Computed values

compound & symmetry & case & functional & average volume per atom [A^3/atom] \\
\hline
Al$_{4}$LiNa$_{3}$O$_{8}$ & C2 & - & MACE-MPA-0 (machine-learned potential) & 12.6 \\
NbWO5 & I4mm & at 8 GPa & PET-OMat-S (machine-learned potential) & 17.8 \\